Calculated properties

| compound | space group | case | functional | remark | result |
|---|---|---|---|---|---|
| wurtzite ZnO | P63mc | Bi on Zn's site, charge +3, atom: Zn with 3 O at 1.90 to 1.91 Å, 5.3 Å from the defect | HSE06 ΔSCF on r²SCAN geometries | such values missed their lab check, which had only other elements | Zn 2p core-electron binding energy shift (ΔCEBE) relative to the pristine lattice 1.74 eV |
| bare monoclinic HfO2(-111) | - | gain peak (mostly the antisymmetric deformation of CH3 bonded to N; the lower in wavenumber of 2 such) in the infrared difference spectrum (after less before, reacting groups only, field normal to the surface, 20 cm-1 line width) of the step SiMe3(NMe2) → SiMe3* + NMe2*, 1.3 nm² cell | r²SCAN+rVV10 | such values missed their lab check in r2SCAN+rVV10; the product may have lower forms | harmonic vibrational wavenumber ν̃ 1509 cm⁻¹ |
| gas-phase dissociative ionization e⁻ + SnMe3(OAc) → SnMe3 + OAc⁺ (rearranged) + 2 e⁻ | - | - | PBE0-D3(BJ)//ωB97X-D3(BJ) | not checked against measurements | 0 K thermochemical threshold energy 11.80 eV |
| an antiparallel bilayer of PtS2 in AbC AcB stacking | - | under a vertical pressure of 2 GPa, sites lettered from the bottom, anions in capitals | HSE06 on r²SCAN+rVV10 geometries | not checked against measurements | V_top − V_bottom (mean electrostatic potential at each layer's atoms) 126.3 mV |
| am-Al2O3 with a surface OH concentration of 7.2 per nm² | - | surface Al atom (bonded to 5 O, and to N of the adsorbate; 1.9 Å below the adsorbate-free surface's top heavy atom) beside intact adsorbed HNMe2, areal coverage of 0.90 per square nanometer | HSE06 ΔSCF on r²SCAN+rVV10 geometries | one small patch, and a learned potential made the glass; the surface is metastable, as it has a lower form | Al 2p3/2 binding energy shift relative to the substrate peak 0.55 eV |
| the reaction N2H4* → NH2NH* + H* on Ru(0001) precovered with 1.3 (EtCp) per nm² | - | 1.59 nm² cell | harmonic transition-state theory on optB88-vdW//rev-vdW-DF2 | the same calculation in rev-vdW-DF2 missed its lab check on clean surfaces' barriers | decadic logarithm of the forward rate coefficient in s⁻¹ at 200 °C 6.0; decadic logarithm of the forward rate coefficient in s⁻¹ at 300 °C 7.3; decadic logarithm of the forward rate coefficient in s⁻¹ at 400 °C 8.2; lg(k_rev/s⁻¹) at 300 °C, site-normalised, unit coverages 0.8 |
| amorphous oxide with a metal composition of In:Ga:Zn = 1:1:2 | - | O atom (bonded to 2 In and 1 Ga; 3.40 Å from the defect) at an O vacancy holding two H (charge +2; as one H on metal and a hydroxyl; the missing O was bonded to 2 In and 2 Zn; nearest metals Zn at 1.8 Å, In at 2.1 Å, In at 2.4 Å, Zn at 3.0 Å and Ga at 3.4 Å) | LAK on r²SCAN geometries | such values missed their lab check; a learned potential made the glass; the sign means little, as η is near 1 | C_Q (e²qQ/h) of ¹⁷O -3.23 MHz |
| the gas-phase reaction GaH2(SiMe3) → GaH + SiHMe3 | - | - | CCSD(T)//PBE0-D3(BJ) | not checked against measurements | reaction enthalpy at 298 K 54.9 kJ/mol |
| amorphous oxide with a metal composition of In:Ga:Zn = 3:1:2 | - | O atom (bonded to 2 In and 2 Zn; 3.05 Å from the defect) at interstitial H (charge -1; as a hydroxyl; nearest metals Ga at 2.5 Å, In at 2.8 Å, Zn at 2.8 Å, Zn at 3.2 Å and Ga at 3.3 Å) | r²SCAN | not checked against measurements; a learned potential made the glass; it may ionize in a larger cell; metals trap two of the electrons, and in HSE06 such forms are almost never as stable as charge +1; without the cell's charged background, about 0.2 eV higher per unit of positive charge; with the core hole its sign may differ | O 1s BE shift (initial state only) vs. mean O BE of the defect-free film -0.12 eV; initial-state O 1s core-level binding energy shift relative to the same atom in the defect-free structure 0.00 eV |
| monolayer PtSe2 on monolayer HfSe2 (parallel, AbC AbC → AbC BcA sliding) | - | registry given bottom first, anions in caps, strained to a shared lattice constant a | r²SCAN+rVV10 | not checked against measurements | lattice constant a 3.716 Å; in-plane biaxial strain of the HfSe2 layer -0.86 %; in-plane biaxial strain of the PtSe2 layer 0.78 %; Δ(V_vac,top − V_vac,bottom) 33.9 mV; switchable vertical polarization in 2D (half the absolute difference in areal dipole density between the two states) 0.150 pC/m; interlayer binding energy (in AbC AbC stacking) 18.78 meV/Å² |
| isolated system of one neutral tellurium atom and one neutral barium atom | - | lowest electronic state found, unrestricted calculation | scalar-relativistic r²SCAN | spin-contaminated, so the true ground state's may differ | number of unpaired electrons (nα − nβ) at r = 0.6 Å 2; number of unpaired electrons (nα − nβ) at r = 0.9 Å 2 |
| beta-Ga2O3 | - | P_{Ga} defect, tetrahedral Ga position, defect charge +2, defect conc. 1E20/cm³, carrier–phonon scattering omitted | r²SCAN + T-matrix and Boltzmann transport | this method missed its lab check on dopants that give free carriers; the longest shear waves are probably too slow | average defect scattering rate of 1 THz phonons from mass contrast alone 0.024 ns⁻¹ |
| amorphous oxide with a metal composition of In:Ga:Zn = 4:1:1 | - | In atom (neighbours O at 2.14, 2.14, 2.16, 2.22 and 2.25 Å; nearest metal In at 3.16 Å; 7.15 Å from the defect) at an O vacancy holding one H (charge 0; as H on metal; the missing O was bonded to 3 In and 1 Zn; nearest metals Zn at 1.6 Å, In at 2.1 Å, In at 2.2 Å, In at 3.6 Å and In at 3.6 Å) | LAK on r²SCAN geometries | not checked against measurements; a learned potential made the glass; the isotropic part lacks core polarization; this form is never the stable one in HSE06 | isotropic hyperfine constant A_iso of ¹¹⁵In 34.4 MHz; ¹¹⁵In hyperfine interaction along the principal axis of weakest coupling 32.8 MHz; principal value of A(¹¹⁵In) with the second-largest magnitude 33.2 MHz; ¹¹⁵In HFCC (largest-magnitude principal component) 37.3 MHz |
| an isolated pair of neutral Co and Cu atoms | - | lowest electronic state found, relative to the separate atoms | scalar-relativistic CCSD(T) | not checked against measurements | E_int at R = 1.6 Å 3.578 eV; E_int at R = 1.8 Å 0.342 eV; E_int at R = 2 Å -0.894 eV |
| non-crystalline InGaZnO4 formed by cooling at 270 kelvin per picosecond | - | O atom (bonded to 1 In and 1 Ga; to 1 In and 2 Ga without the defect; 2.62 Å from the defect) at an O vacancy (charge +2; the missing O was bonded to 2 In and 1 Ga; nearest metals In at 2.6 Å, In at 2.6 Å, Zn at 2.8 Å, In at 2.9 Å and Ga at 3.1 Å) | LAK on r²SCAN geometries | such values missed their lab check; a learned potential made the glass | C_Q (e²qQ/h) of ¹⁷O 4.28 MHz |
| clean tungsten (110) surface | - | reaction [CH3O3S]* + MoCl5 → Cl* + [CH3O3S]MoCl4* at a full inhibitor layer of methanesulfonic acid (bound by MeSO3H → CH3SO3* + ½ H2; 6.1 per nm²), surface cell area 1.48 nm² | rev-vdW-DF2//r²SCAN+rVV10 | not checked against measurements; from a constrained structure, not a true saddle | TS energy relative to separated reactants 2.97 eV |
| the reaction Ti(C6H6)* → Ti(cyclo[CCHCHCHCHCH])* + H* on Si-terminated TiSi(210) (axes b < c < a) | - | - | rev-vdW-DF2 | the barrier may be too low, as DFT didn't follow the whole path | transition-state C–H bond length for the bond being broken 1.71 Å; rigid-slab imaginary frequency at the first-order saddle point, given as a positive number 581 cm⁻¹; transition-state net Bader charge of the adsorbate -0.06 e; ΔZPE‡ (forward) -0.16 eV |
| reaction Ni(tmeda)Cl2* → Ni(CH3N(CH2)CH2CH2N(CH3)CH3)Cl2* + H* on Al/Ni-terminated NiAl(110) precovered with 12.2 Al per nm² | - | 1.64 nm² cell, tmeda: tetramethylethylenediamine | r²SCAN+rVV10//rev-vdW-DF2 | the same calculation in rev-vdW-DF2 missed its lab check on clean surfaces' barriers; only an estimate, as no saddle converged; may be bound too weakly, as this method favours another spin | apparent activation energy relative to the gas-phase reactant -0.97 eV |
| TaN | P-6m2 | randomly placed Al atoms on Ta sites, 5.9 per 100 lattice sites, or 12% of the Ta sites | PBEsol | - | electronic density of states at the Fermi energy, N(EF) 0.27 states/(eV atom) |
| amorphous In-Ga-Zn oxide (In:Ga:Zn = 5:1:6) | - | O atom (bonded to 2 In and 2 Zn; 3.88 Å from the defect) at an O vacancy (charge +2; the missing O was bonded to 1 In and 3 Zn; nearest metals Zn at 2.0 Å, In at 2.3 Å, Zn at 2.4 Å, Zn at 2.5 Å and In at 3.6 Å) | r²SCAN | not checked against measurements; a learned potential made the glass; without the cell's charged background, about 0.2 eV higher per unit of positive charge; with the core hole its sign may differ | O 1s BE shift (initial state only) vs. mean O BE of the defect-free film -0.06 eV; initial-state O 1s core-level binding energy shift relative to the same atom in the defect-free structure 0.22 eV |
| interstitial hydrogen in amorphous indium gallium zinc oxide (In:Ga:Zn = 10:1:1) | - | realization no. 2 of the 177-atom cell, electron chemical potential at the CBM, atomic reference ½H2 | HISS | a learned potential made the glass; the activation energy is too high, to judge by measurements | E_form,min + E_mig (long-range), charge +1 0.27 eV |
| wet-etch step in which aqueous H2O2 breaks the Ti-O bond of the TiO2 cluster model Ti(OH)2F-OTi(OH)3 while keeping its own O-O bond | - | microsolvated by 3 extra waters, 1 mol/L etchant, metal binds the entering ligand first | ωB97M-V/C-PCM//B3LYP-D4 | this method missed its lab check; the change with temperature is unreliable; the metal has fewer neighbors than in many solids, so may react far more easily than its film; the metal may hold too few waters; ωB97M-V's barriers on metals are below measured ones; forms with a further bridge, which can be much lower, were left out | log10 of the Eyring rate constant per bond (s⁻¹) at 80 °C and 1 M etchant 4.6 |
| vapor-phase conversion of Hf(CH3O)4 and AlH3 into HfH(CH3O)3 and AlH2(CH3O) by exchange of ligands | - | - | PBE0-D3(BJ)//ωB97X-D3(BJ) | not checked against measurements | enthalpy of reaction at 298 K 23.5 kJ/mol |
| Co-doped monoclinic Hf0.5Zr0.5O2 (P21/c) with Co on 3.12% of cation sites and charge-compensating vacancies on 1.56% of O sites | - | no applied stress, one SQS realization with cell contents Zr16Hf15CoO63 | r²SCAN+rVV10 | - | mean Bader charge on Co atoms 1.36 e; mean Bader charge on Hf atoms 2.72 e; mean Bader charge on Zr atoms 2.68 e; mean Bader charge on O atoms -1.35 e |
| aqueous [Cu(NH3)3]⁺ | - | trigonal planar, singlet | B3LYP-D4/C-PCM with no outer waters | - | N–H bond length for the most positively charged H 1.024 Å; E_ZPE 294.1 kJ/mol; symmetric Cu–L stretch frequency (harmonic) 349 cm⁻¹; CN of Cu 3 |
| additional Mo atom in carbon-doped oxide (SiCOH) with one methyl per Si atom | - | defect charge 0, ensemble average over cells | r²SCAN+rVV10 on r²SCAN geometries | not checked against measurements; the glass is a bond-switching model; charge or spin leaves the guest in some cells; an electronic state is unsure; a lower path may be missing | activation barrier for moving 10 Å from the ground-state site 2.88 eV |
| interstitial hydrogen in amorphous indium gallium zinc oxide (In:Ga:Zn = 1:2:1) | - | +1 charge state, hydroxyl O coordinated to Ga (1.87 Å), In (2.21 Å) and Zn (2.30 Å), H 2.11 Å from its second-nearest O | r²SCAN | a learned potential made the glass; this method's wavenumbers just missed their lab check | O-H stretching frequency in the harmonic approximation 3539 cm⁻¹; O–H bond distance 0.977 Å; Bader charge on H 0.62 e |
| a-Si3N4 surface bearing 4.3 NH2 groups and 4.3 NH groups per nm² | - | reaction NH2* + CF3C2H4SH → C3H4F3S* + NH3, surface cell area 1.16 nm² | rev-vdW-DF2//r²SCAN+rVV10 | r2SCAN+rVV10 missed its lab check on barriers; its edge-sharing tetrahedra may be unusually reactive; one patch of a glass that a learned potential made; the slab has a lower form | activation energy Ea referenced to the adsorbed state 0.86 eV; TS energy relative to separated reactants 0.14 eV |
| Si | - | Te_{Si}-Ga_{Si} associate, charge +1, atom: Ga with 3 Si at 2.36 Å and 1 Te at 2.72 Å, part of the defect | PBEsol ΔSCF on r²SCAN geometries | such values missed their lab check, which had only other elements; one k-point can split like atoms by about 0.3 eV | Ga 2p binding energy minus that of gallium substituting for silicon in charge state -1 1.14 eV |
| P21/c monoclinic ZrO2 with 3.12% Al and 3.12% Gd cation-site substitution and 1.56% compensating O-site vacancies | - | no applied stress, one SQS realization with cell contents Zr30AlGdO63 | PBEsol | - | ⟨ε^S⟩, static relative permittivity 20.8; lowest principal clamped static permittivity ε^S 17.6; intermediate principal value of the clamped static dielectric tensor 21.9; maximum principal value of the clamped static dielectric tensor (constant strain) 22.9 |
| missing oxygen atom in amorphous In-Ga oxide with an In-to-Ga atomic ratio of 2:1 | - | 180-atom supercell, sample 2 | r²SCAN | a learned potential made the glass; not checked against measurements; the RPA puts such levels lower in energy | (+2/0) charge transition level below the conduction band minimum, between the most stable site of each charge state -0.59 eV |
| adsorbate-free Ir(111) | - | N atom (in C6H14NSi; bonded to 2 C and Si) of reacted SiH3(NiPr2) (split into C6H14NSi (on Ir) and 3 × H (on Ir)), areal coverage of 0.98 per square nanometer | PBEsol ΔSCF on r²SCAN+rVV10 geometries | not checked against measurements; other products may be lower | N 1s binding energy shift relative to N bonded to 2 C and Si in gas-phase SiH3(NiPr2), with the work function of the adsorbate-free surface added 0.00 eV |